Calculated properties

Formula & Space group & System & Method & Result \\
\hline
Ge3As4 & P-43m & cell parameters taken from Sn3As4 & HSE06 & theoretical band gap E_g 0.3 eV \\
In2Ga2NAs3 & P3m1 & - & HSE06 & mean atomic volume 23 Å^3/atom \\
CsIrO2 & R-3m & - & PBEsol & C33 185.4 GPa; C44 48.91 GPa; Poisson's ratio (Hill) 0.246; polycrystalline longitudinal sound velocity 4.827 km/s; transverse elastic wave velocity in the polycrystal 2.802 km/s; θ_D^el 378.9 K \\
YbNi2Si2 & I4/mmm & - & OFR2 & DOS near E_F (about ±0.2 eV) 0.586 states/eV per atom \\